{"formula": "amorphous In-Ga-Zn oxide (In:Ga:Zn = 4:1:1)", "case": "O atom (bonded to 3 In; 3.54 Å from the defect) at an O vacancy holding two H (charge 0; as two H on metals; the missing O was bonded to 4 In; nearest metals In at 2.1 Å, In at 2.2 Å, In at 2.3 Å, In at 2.4 Å and Ga at 3.2 Å)", "xc": "DFT-r2SCAN", "remark": "such values missed their lab check; a learned potential made the glass", "quadrupole coupling C_Q of ¹⁷O [MHz]": 4.60, "field-gradient asymmetry η": 0.28}
{"formula": "Si0.5Ge0.5(100)-p(2×2) buckled dimers + 9.8 H/nm² (adsorbed on the bare surface)", "case": "removal of one surface atom as SiH4(g), 1.23 nm² cell", "xc": "r²SCAN+rVV10", "remark": "not checked against measurements; a rebuilt layer, which a real surface needn't reach; an upper bound; one random arrangement of the alloy", "removal energy (at the easiest site found, with any ligands taken from the surface) [eV]": 3.38}
{"formula": "aluminum (Al)", "sg": "Fm-3m", "case": "K at a substitutional site (K_Al)", "xc": "RPBE on r²SCAN geometries", "remark": "not checked against measurements", "solution energy (against bulk K) [eV]": 3.13}
{"formula": "gas-phase formation of Al(SiCl3)(CH3)Cl and SiCl3CH3 from Al(CH3)2Cl and Si2Cl6 by silylation", "xc": "r²SCAN-D4//ωB97X-D3(BJ)", "remark": "not checked against measurements", "activation enthalpy at 298 K (from separated reactants, singlet path) [kJ/mol]": 98.7}
{"formula": "cleavage of the ring–SiCl2 bond in cyclo[CH(SiCl2)CHCHCHCH]*, giving (Cp)* and SiCl2*, on the (131) face of the C54 phase of TiSi2 terminated by Si/Ti (axes a < b < c)", "xc": "optB88-vdW//rev-vdW-DF2", "remark": "the same calculation in rev-vdW-DF2 missed its lab check", "activation barrier from the adsorbed reactant [eV]": 0.75}
{"formula": "Al(CH3)3* on Al/Sc-terminated Al3Sc(111) precovered with 8.6 CH3/nm²", "case": "1.16 nm² cell", "xc": "rev-vdW-DF2", "net Bader charge on the adsorbate [e]": -0.03, "work function change on adsorption [eV]": 0.30, "highest harmonic wavenumber of the adsorbate [cm-1]": 2996}
{"formula": "amorphous Al2O3 on amorphous InGaZnO4", "case": "O atom (bonded to 1 N at 1.29 Å and 1 In at 2.21 Å with an angle of 122°; bonded to the added N; 4.1 Å into the amorphous InGaZnO4 from the interface) at an O vacancy with added N (charge +4; spin moment 1 μB; 3.4 Å into the amorphous InGaZnO4 from the interface) in a stack", "xc": "HSE06 ΔSCF", "remark": "atoms' shifts narrowly missed their lab check; one small model of the interface; the mean of any spin-split line; includes a wider rearrangement of the stack; an unsure alignment; atoms move off their sites; the defect has rebonded away from its first site", "core-level O 1s binding-energy shift (relative to the same atom without the defect) [eV]": 3.31}
{"formula": "an O vacancy with added H near the interface of Si4O5N2 on Si(001)", "case": "4.7 Å into the amorphous Si4O5N2 from interface 1", "xc": "TASK", "remark": "one site in one model; the same calculation in HSE06 missed its lab check", "transition level above valence band of Si (+1/0) [eV]": 0.21}
{"formula": "reaction chd* → cyclo[CH2CHCHCHCHCH]* + H* on Ru(0001) precovered with 3.1 Me-amd per nm²", "case": "1.59 nm² cell, Me-amd: N,N'-dimethylacetamidinate, chd: 1,3-cyclohexadiene", "xc": "rev-vdW-DF2", "remark": "this method missed its lab check on clean surfaces' barriers; any barrier to entering the layer is left out", "energy of the transition state relative to the gas-phase reactant [eV]": 0.18}
{"formula": "Co(CO)(NO)·OC4H8 → Co(CO)(NO) + OC4H8 (gas phase)", "case": "thf: tetrahydrofuran", "xc": "PBE0-D3(BJ)//ωB97X-D3(BJ)", "remark": "not checked against measurements", "bond dissociation energy at 0 K [eV]": 1.01}
{"formula": "a-SiO_x with x = 1.75 (simulation cell: Si40O70)", "case": "reaction Si-O + HBr → Si-Br + H-O of one molecule with one Si-O bond, at one 1.63 Å bond picked for a low transition state, with the attacked Si bonded to 3 O and 1 Si, and the leaving O to 2 Si at an angle of 129° to the bond, in the product", "xc": "r²SCAN+rVV10", "remark": "the glass is a bond-switching model", "distance from the attacked Si to the leaving O [Å]": 2.47, "distance from the attacked Si to the molecule's Br [Å]": 2.25, "distance from the molecule's Br to the transferred H [Å]": 3.23, "distance from the leaving O to the transferred H [Å]": 0.98}
{"formula": "Ga-Zn-O in the amorphous phase (Ga:Zn at. ratio 2:1)", "case": "O atom (bonded to 3 Ga; 2.62 Å from the defect) at an O vacancy (charge +2; the missing O was bonded to 2 Ga and 1 Zn; nearest metals Ga at 2.3 Å, Zn at 2.3 Å, Ga at 2.4 Å, Ga at 3.1 Å and Ga at 3.4 Å)", "xc": "DFT-r2SCAN", "remark": "not checked against measurements; a learned potential made the glass; without the cell's charged background, about 0.2 eV higher per unit of positive charge; with the core hole its sign may differ", "initial-state O 1s binding-energy shift (relative to its element's mean in the defect-free film) [eV]": 0.79, "initial-state O 1s binding-energy shift (relative to the same atom without the defect) [eV]": 0.31}
{"formula": "B3-type GaN with Dy at 4.17% cation-site occupancy", "case": "stress-free, one quasi-random Ga46Dy2N48 cell", "xc": "DFT-PBEsol", "remark": "not checked against measurements", "energy relative to the wurtzite phase [meV per formula unit]": 17.2}
{"formula": "SiO2(0001) (α-quartz) with 9.7 geminal silanols/nm², post-modified with 4.2 HCl/nm²", "case": "recoil ejection of Cl from the surface, kick along the outward normal to the Cl atom, which has no covalent bonds to the surface and lies 1.03 Å below the highest atom, 1.44 nm² cell at 0 K", "xc": "r²SCAN+rVV10 on r²SCAN geometries", "remark": "not checked against measurements; it's an ion on the surface but leaves neutral, so this includes moving an electron", "frozen-atom removal energy (to take neutral Cl far away with every atom frozen) [eV]": 5.70}
{"formula": "amorphous Si3N4 with 4.3 F and 4.3 NH per nm²", "case": "etch step (*N)3SiF + H(g) → (*N)2SiF• + *NH (H• breaking the Si-N back bond, from the N side), at a site with one Si that starts bonded to F at 1.58, N at 1.73, N at 1.77 and N at 1.80 Å, whose 1.73 Å bond breaks, 1.16 nm² cell", "xc": "HSE06-D3(BJ)//r²SCAN+rVV10", "remark": "its edge-sharing tetrahedra may be unusually reactive; one patch of a glass that a learned potential made; one site of one small amorphous model; other bonds change too; the surface is metastable, as it has a lower form", "calculated gap of the thin slab with its surface states (with the products adsorbed) [eV]": 1.93}
{"formula": "gas-phase conversion of Al(CH3O)2Cl to Al(CH3O)3 via protonolysis by CH3OH with release of HCl", "xc": "ωB97X-D3(BJ)", "reaction entropy at 298 K and 1 bar [J/(mol K)]": -18.0, "zero-point contribution to the reaction enthalpy [kJ/mol]": -10.7}
{"formula": "interstitial Ir atom in a-SiOₓ (x = 1.75)", "case": "charge +3, Fermi level at mid-gap, mean over cells' lowest sites", "xc": "r²SCAN+rVV10 on r²SCAN geometries", "remark": "not checked against measurements; the glass is a bond-switching model", "solution energy (against bulk Ir) [eV]": 8.28, "solution energy (against a free Ir atom) [eV]": 0.70}
{"formula": "β-gallium oxide", "case": "Fe-In pair (Fe_Ga–In_Ga), charge 0, spin 5/2, on the Ga site with 6 O at a mean 2.00 Å and the Ga site with 6 O at a mean 2.00 Å, about C1 symmetry, nucleus: O with 3 Ga at 1.86 to 2.09 Å and 1 Fe at 2.07 Å, 2.07 Å from the atom with the most spin", "xc": "DFT-HSE06", "principal ¹⁷O hyperfine value (smallest in size) [MHz]": -6.80, "principal ¹⁷O hyperfine value (middle in size) [MHz]": -7.03, "principal ¹⁷O hyperfine value (largest in size) [MHz]": -15.8, "core-polarization part of the isotropic ¹⁷O hyperfine coupling [MHz]": 2.25}
{"formula": "a single Zn adatom on bare GaAs(110)", "case": "unreacted with the surface", "xc": "r²SCAN+rVV10", "remark": "this method missed its lab check", "binding energy against the free atom (positive if bound) [eV]": 1.02}
{"formula": "sapphire (alumina)", "case": "C-Ga pair (C_O–Ga_Al), charge -1, spin 1/2, about C1 symmetry, nucleus: Al with 5 O at 1.88 to 2.05 Å and 1 C at 1.89 Å, 1.89 Å from the atom with the most spin", "xc": "DD-PBE0 on HSE06 geometries", "quadrupole coupling eQVzz/h of ²⁷Al [MHz]": -15.7, "net spin on the atom (in its Voronoi cell) [electrons]": 0.014}
{"formula": "amorphous In-Ga oxide (In:Ga = 1:2)", "case": "O atom (bonded to 3 Ga at 1.89 to 1.93 Å), defect-free, quenched sample 4", "xc": "LAK on r²SCAN geometries", "remark": "such values missed their lab check; a learned potential made the glass", "quadrupole coupling C_Q of ¹⁷O [MHz]": 5.89}
{"formula": "non-crystalline InGaZnO4 formed by cooling at 3 kelvin per picosecond", "case": "H atom (of a hydroxyl; nearest O at 1.021 and 1.56 Å; its O has Ga at 1.95 Å (which has 4 O), Zn at 2.05 Å (4 O), Zn at 2.11 Å (4 O)) at an O vacancy holding two H (charge +2; as one H on metal and a hydroxyl; the missing O was bonded to 2 In and 2 Zn; nearest metals In at 2.1 Å, In at 2.1 Å, Zn at 2.2 Å, Zn at 2.5 Å and Ga at 3.4 Å)", "xc": "DFT-r2SCAN", "remark": "such values missed their lab check, which had only other elements; a learned potential made the glass", "quadrupole coupling C_Q of ²H [MHz]": 0.147, "field-gradient asymmetry η": 0.06}
{"formula": "MeCpH* → MeCp* + H* on Ir(100)", "case": "MeCpH: 1-methylcyclopentadiene", "xc": "r²SCAN+rVV10//rev-vdW-DF2", "remark": "the same calculation in rev-vdW-DF2 missed its lab check", "activation barrier from the adsorbed reactant [eV]": 0.27, "energy of the transition state relative to the gas-phase reactant [eV]": -3.23}
{"formula": "the aqueous cleavage of the Si-N bond of SiF3-N(SiH3)2 (a cluster model of silicon nitride) by acid hydrolysis with H3O⁺", "case": "2 further explicit waters, etchant at 1 mol/L, associative path", "xc": "DLPNO-CCSD(T)/CBS//B3LYP-D4 plus ωB97M-V/SMD solvation", "remark": "this method missed its lab check", "Gibbs energy of the fourth transition state relative to the separated reactants (Si-N breaks, 25 °C) [kJ/mol]": 45.7, "Gibbs energy of the product complex relative to the separated reactants (25 °C) [kJ/mol]": -9.7}